According to r2SCAN, CdGeAs2 [Aem2] has an average volume per atom of 25.5 Å^3/atom.